First-principles data

PBEsol run on Cu4FeS4 [I-42m], pressure: 4.5 GPa finished: density of states within about 0.2 eV of the Fermi energy = 0.348 states/eV per atom, near-EF spin polarization = 75.01 %, largest local spin magnetic moment μ_spin = 2.833 μ_B
PBEsol run on InZr2 [I4/mmm] finished: density of states within about 0.2 eV of the Fermi energy = 0.977 states/eV per atom, ⟨vF⟩ = 3.466 10⁵ m/s, Hill-averaged shear modulus GH = 36.41 GPa, isotropic Young's modulus in the Voigt–Reuss–Hill (VRH) scheme = 97.43 GPa, elastic modulus C11 = 176.5 GPa, elastic modulus C12 = 42.15 GPa
PBEsol+SOC run on Co2Si [P-62m] finished: density of states within about 0.2 eV of the Fermi energy = 0.895 states/eV per atom, largest local spin magnetic moment μ_spin = 1.062 μ_B, highest atom-resolved orbital moment mL in absolute value = 0.059 μ_B
LDA run on AlScSi [I4/mmm], in the ScAlGe lattice finished: density of states within about 0.2 eV of the Fermi energy = 0.421 states/eV per atom
r2SCAN run on Mg2Sr2SiGe [P4mm] finished: density of states within about 0.2 eV of the Fermi energy = 0.046 states/eV per atom
r2SCAN run on Al2Mo3Nb3 [Pmm2] finished: density of states within about 0.2 eV of the Fermi energy = 0.904 states/eV per atom
rev-vdW-DF2 run on Ga2Rh3La [P6/mmm] (remark: doubtful) finished: density of states within about 0.2 eV of the Fermi energy = 0.599 states/eV per atom
r2SCAN run on LaPdAs [I41md] finished: density of states within about 0.2 eV of the Fermi energy = 0.374 states/eV per atom
r2SCAN run on Cr3Si-type SnMo3, +1.6% equibiaxial strain in (110), other strain components zero finished: density of states within about 0.2 eV of the Fermi energy = 0.585 states/eV per atom, ΔE vs. the undeformed cell = 13.41 meV/atom, mean in-plane stress σ∥ (positive = tensile) = 7.814 GPa
HSE06 run on In3AgLa2 [P3m1], pressure: 4.5 GPa finished: density of states within about 0.2 eV of the Fermi energy = 0.132 states/eV per atom
HSE06 run on Al2Ba [Fd-3m] finished: density of states within about 0.2 eV of the Fermi energy = 0.408 states/eV per atom
SG4 run on RuYK2O6 [Fm-3m] finished: density of states within about 0.2 eV of the Fermi energy = 0.406 states/eV per atom
LDA run on InCo2Hf [Fm-3m] finished: density of states within about 0.2 eV of the Fermi energy = 0.621 states/eV per atom, ⟨vF⟩ = 3.007 10⁵ m/s, near-EF spin polarization = 24.14 %, largest local spin magnetic moment μ_spin = 0.512 μ_B
SCAN run on CrIr3 [Pm-3m], +2% uniaxial strain along [111] finished: density of states within about 0.2 eV of the Fermi energy = 0.680 states/eV per atom, ⟨vF⟩ = 5.790 10⁵ m/s, near-EF spin polarization = 38.54 %, largest local spin magnetic moment μ_spin = 2.369 μ_B
PBEsol run on CoTi5 [P4/mmm] finished: density of states within about 0.2 eV of the Fermi energy = 1.203 states/eV per atom, near-EF spin polarization = -2.30 %, Hill-averaged shear modulus GH = 50.15 GPa, isotropic Young's modulus in the Voigt–Reuss–Hill (VRH) scheme = 133.6 GPa, elastic modulus C11 = 219.1 GPa, elastic modulus C12 = 85.35 GPa
PBEsol run on GaScCa [P6_3/mmc] finished: density of states within about 0.2 eV of the Fermi energy = 0.267 states/eV per atom
HSE06 run on rock-salt ZrN, +1.5% (111) biaxial strain finished: density of states within about 0.2 eV of the Fermi energy = 0.280 states/eV per atom, ⟨vF⟩ = 11.70 10⁵ m/s
rev-vdW-DF2 run on TiMoS2Te2 [P3m1], +1.5% shear strain between [11-20] and [0001] finished: density of states within about 0.2 eV of the Fermi energy = 0.382 states/eV per atom
HSE06 run on Ru2WNbTa2 [Cmmm], under uniaxial strain of -1.5% in the [001] direction finished: density of states within about 0.2 eV of the Fermi energy = 0.387 states/eV per atom, ΔE vs. the undeformed cell = 4.612 meV/atom, tension-positive uniaxial stress = -6.147 GPa
r2SCAN run on VS2 [P6_3mc] finished: density of states within about 0.2 eV of the Fermi energy = 0.366 states/eV per atom, near-EF spin polarization = 73.39 %, largest local spin magnetic moment μ_spin = 1.168 μ_B
r2SCAN run on HgRh2Ca2 [Immm], in the Ca2Rh2Zn lattice finished: density of states within about 0.2 eV of the Fermi energy = 0.486 states/eV per atom
PBEsol run on PdSr3Ba2 [Immm], -2.4% equibiaxial strain in (001), other strain components zero finished: density of states within about 0.2 eV of the Fermi energy = 0.946 states/eV per atom, ΔE vs. the undeformed cell = 6.620 meV/atom, mean in-plane stress σ∥ (positive = tensile) = -0.997 GPa
LDA run on 2H-TaS2 [P63/mmc], -1.5% uniaxial strain along [1-100] finished: density of states within about 0.2 eV of the Fermi energy = 0.775 states/eV per atom
r2SCAN run on RhSc3Y3Si2 [P-62m] finished: density of states within about 0.2 eV of the Fermi energy = 1.081 states/eV per atom